Simulation summary

amorphous InGaZnO4 generated with a cooling rate of 3 K/ps, hydroxyl's O at interstitial H (charge +1) by HSE06 ΔSCF on r²SCAN geometries (remark: a learned potential made the glass; without the cell's charged background, about 0.2 eV higher per unit of positive charge; some sites include a lasting rearrangement of the glass) => core-level O 1s binding-energy shift (relative to its element's mean in the defect-free film, mean over the 3 sites where it's bonded to 1 In and 1 Zn) 0.98 eV, core-level O 1s binding-energy shift (relative to its element's mean in the defect-free film, mean over the 4 sites where it's bonded to 1 In and 2 Zn) 1.31 eV